When carbon on the yttrium site in bixbyite Y2O3 (on the 24d site with 6 O neighbours at a mean 2.28 Å) is calculated with G0W0@r2SCAN + r2SCAN relaxation energies (remark: the carriers may be the host's own; a charge may not be stable; the host's gap may be too narrow; not converged with the cell's size; not checked against measurements), the transition level ε(−2/−3) measured from the VBM is 5.45 eV.
When substitutional defect Rh_Mo in an unsupported 2H-MoTe2 sheet one monolayer thick is calculated with rev-vdW-DF2 (remark: such values missed their lab check), the transition level ε(+2/+1) measured from the VBM is -0.33 eV, the transition level ε(+2/+1) measured down from the CBM is 1.44 eV, the (+2/+1) charge transition level relative to the vacuum level is -5.41 eV, the transition level ε(+1/0) measured from the VBM is 0.18 eV, the transition level ε(+1/0) measured down from the CBM is 0.93 eV and the (+1/0) charge transition level relative to the vacuum level is -4.90 eV.
When osmium on the silicon site in alpha-quartz SiO2 [P3_221] (net spin 1 μB at charge +1 and 0 μB at charge 0) is calculated with HSE (remark: the spin is unsure), the transition level ε(+1/0) measured from the VBM is 3.15 eV and the transition level ε(+1/0) measured down from the CBM is 4.67 eV.
We ran PBEsol on r2SCAN geometries on Ge_i in a-SiN:H ([H] = 20 at.%) (mean over cells' lowest sites) (remark: not checked against measurements; the glass is a bond-switching model; the guest binds to a flaw of the glass in some cells; a charge between them is left out, as it didn't stay on the guest; inside a band) and found that its transition level ε(+4/+2) measured from the VBM is -0.65 eV.
When carbon on the magnesium site in MgAl2O4 spinel is calculated with HSE (remark: the host's gap may be too narrow), the transition level ε(+2/0) measured from the VBM is 4.60 eV, the transition level ε(+2/0) measured down from the CBM is 2.58 eV, the transition level ε(0/−1) measured from the VBM is 5.29 eV, the transition level ε(0/−1) measured down from the CBM is 1.89 eV, the transition level ε(−1/−2) measured from the VBM is 5.67 eV and the transition level ε(−1/−2) measured down from the CBM is 1.51 eV.
When a boron interstitial in 4H-SiC [P6_3mc] (in its lowest form at each charge) is calculated with HSE (remark: not checked against measurements), the transition level ε(+2/+1) measured from the VBM is 1.44 eV, the shift per unit pressure of the (+2/+1) defect level measured from the valence band edge, E_T − E_V is -1 meV/GPa and the shift per unit pressure of the (+2/+1) trap depth measured from the conduction band edge, E_C − E_T is 3 meV/GPa.
When gold on the gallium site in β-Ga2O3 [C2/m] (on the 4i site with 6 O neighbours at a mean 2.00 Å) is calculated with DD-RSH-CAM (remark: spin-orbit coupling matters here, and is left out; less sure for a partly filled d or f shell; the host's gap may be too wide), the transition level ε(−1/−2) measured from the VBM is 4.78 eV and the transition level ε(−1/−2) measured down from the CBM is 0.97 eV.
We ran HSE on an arsenic–boron defect pair (As(N)–B(Ga)) in wurtzite GaN (in its lowest form at each charge) (remark: not checked against measurements) and found that its transition level ε(+1/0) measured from the VBM is 0.65 eV, its shift per unit pressure of the (+1/0) defect level measured from the valence band edge, E_T − E_V is -4 meV/GPa and its shift per unit pressure of the (+1/0) trap depth measured from the conduction band edge, E_C − E_T is 42 meV/GPa.
We ran r2SCAN with HSE06 band edges on C on Ba's site in rhombohedral BaTiO3 [R3m] (remark: the host's gap is unsure) and found that its transition level ε(+2/0) measured from the VBM is 3.32 eV and its transition level ε(+2/0) measured down from the CBM is 0.64 eV.
We ran r2SCAN+rVV10 + spin-orbit coupling on substitutional defect Cr_S in an unsupported 2H-WS2 sheet one monolayer thick (remark: such values missed their lab check) and found that its transition level ε(+1/0) measured from the VBM is 0.14 eV, its transition level ε(+1/0) measured down from the CBM is 1.57 eV, its (+1/0) charge transition level relative to the vacuum level is -5.59 eV, its transition level ε(0/−1) measured from the VBM is 1.24 eV, its transition level ε(0/−1) measured down from the CBM is 0.47 eV and its (0/-1) charge transition level relative to the vacuum level is -4.48 eV.
When rhodium on the gallium site in cubic GaAs is calculated with HSE (remark: spin-orbit coupling matters here, and is left out; less sure for a partly filled d or f shell; a charge may not be stable), the transition level ε(−1/−2) measured from the VBM is 1.30 eV and the transition level ε(−1/−2) measured down from the CBM is 0.06 eV.
We ran r2SCAN+rVV10 with HSE06 band edges on a zinc interstitial in h-BN (remark: a lower state may be missing; the host's gap may be too narrow) and found that its transition level ε(+1/0) measured from the VBM is 2.76 eV, its transition level ε(+1/0) measured down from the CBM is 2.76 eV, its transition level ε(0/−1) measured from the VBM is 5.10 eV and its transition level ε(0/−1) measured down from the CBM is 0.41 eV.
We ran DD-RSH-CAM on cadmium on the tungsten site in 2H-WSe2 and found that its transition level ε(0/−1) measured from the VBM is 0.42 eV, its transition level ε(0/−1) measured down from the CBM is 1.09 eV, its transition level ε(−1/−2) measured from the VBM is 1.18 eV and its transition level ε(−1/−2) measured down from the CBM is 0.33 eV.
We ran DD-RSH-CAM on Pd on Mo's site in 2H-MoS2 [P63/mmc] (remark: a less sure level; less sure for a partly filled d or f shell; a charge may not be stable) and found that its transition level ε(+1/0) measured from the VBM is 0.01 eV and its transition level ε(+1/0) measured down from the CBM is 1.46 eV.
When an oxygen divacancy (V(O)–V(O)) in ferroelectric orthorhombic HfO2 (in its lowest form at each charge) is calculated with DD-r2SCAN (remark: its two charges lie on unlike sites or axes; not checked against measurements), the transition level ε(−2/−4) measured from the VBM is 5.91 eV, the shift per unit pressure of the (-2/-4) defect level measured from the valence band edge, E_T − E_V is 19 meV/GPa and the shift per unit pressure of the (-2/-4) trap depth measured from the conduction band edge, E_C − E_T is -7 meV/GPa.
When indium on the tantalum site in LiNbO3-type LiTaO3 is calculated with HSE (remark: the host's gap is unsure), the transition level ε(+4/+3) measured from the VBM is 0.61 eV, the transition level ε(+4/+3) measured down from the CBM is 4.88 eV, the transition level ε(+3/+2) measured from the VBM is 1.09 eV, the transition level ε(+3/+2) measured down from the CBM is 4.39 eV, the transition level ε(+2/−2) measured from the VBM is 1.27 eV and the transition level ε(+2/−2) measured down from the CBM is 4.21 eV.
When a molybdenum interstitial in trigonal LiNbO3 is calculated with r2SCAN with HSE06 band edges (remark: a lower state may be missing; less sure for a partly filled d or f shell; the host's gap is unsure; the guest may have taken a host atom's site), the transition level ε(+3/0) measured from the VBM is 3.97 eV and the transition level ε(+3/0) measured down from the CBM is 1.06 eV.
We ran r2SCAN with HSE06 band edges + a hydrogenic model with r2SCAN's band mass on interstitial Na in zinc-blende GaP [F-43m] (remark: a lower state may be missing) and found that its transition level ε(+1/0) measured from the VBM is 2.23 eV and its transition level ε(+1/0) measured down from the CBM is 0.03 eV.
When isolated Al adatom on an unsupported 1T-SnSe2 monolayer is calculated with r2SCAN+rVV10 + spin-orbit coupling (remark: the same atoms are lower as another defect; such values missed their lab check), the transition level ε(+2/+1) measured from the VBM is -0.63 eV, the transition level ε(+2/+1) measured down from the CBM is 1.71 eV and the (+2/+1) charge transition level relative to the vacuum level is -6.93 eV.
When Zn on Si's site next to a vacancy of Si in diamond cubic Si [Fd-3m] (in its lowest form at each charge) is calculated with r²SCAN, the transition level ε(0/−1) measured from the VBM is 0.56 eV, the shift per unit pressure of the (0/-1) defect level measured from the valence band edge, E_T − E_V is -1 meV/GPa and the shift per unit pressure of the (0/-1) trap depth measured from the conduction band edge, E_C − E_T is -17 meV/GPa.
When aluminum on the tungsten site in WO3 [P2_1/c] is calculated with DD-RSH-CAM, the transition level ε(+3/+2) measured from the VBM is 1.12 eV, the transition level ε(+3/+2) measured down from the CBM is 2.75 eV, the transition level ε(−2/−3) measured from the VBM is 2.40 eV and the transition level ε(−2/−3) measured down from the CBM is 1.47 eV.
We ran HISS on a nitrogen antisite on the aluminum site in wurtzite AlN [P6_3mc] (net spin 2 μB at charge -2 and 1 μB at charge -3, in a metastable form at charge -3) (remark: this method missed its lab check) and found that its transition level ε(−2/−3) measured from the VBM is 4.62 eV and its transition level ε(−2/−3) measured down from the CBM is 2.00 eV.
We ran dielectric-dependent range-separated hybrid r2SCAN on intralayer Co interstitial in free-standing monolayer 1T-SnS2 (remark: the same atoms are lower as another defect; a charge between them is left out, and may be lower; such values missed their lab check) and found that its transition level ε(+2/0) measured from the VBM is 1.68 eV, its transition level ε(+2/0) measured down from the CBM is 1.90 eV and its (+2/0) charge transition level relative to the vacuum level is -6.34 eV.
When sulfur on the nitrogen site in β-Si3N4 (on the N site with 3 Si neighbours at a mean 1.74 Å, net spin 1 μB at charge -2 and 0 μB at charge -3, in a metastable form at charge -3) is calculated with r²SCAN (remark: it has rearranged away from the named sites; one charge is never the lowest (negative U); this method missed its lab check), the transition level ε(−2/−3) measured from the VBM is 3.94 eV and the transition level ε(−2/−3) measured down from the CBM is 1.05 eV.